Computed values

Task: estimate the DFT-PBEsol result for FeNb₃Zr₂ (space group R-3m, No. 166).
Answer: DOS within ~0.4 eV of E_F 0.935 states/eV per atom